DFT results

formula  space group  functional  mean atomic volume [Å^3/atom]
tetragonal Co$_{5}$H  I4/m  GGA-PBE  9
hexagonal LiVF$_{3}$  P6$_{3}$22  r²SCAN+U  11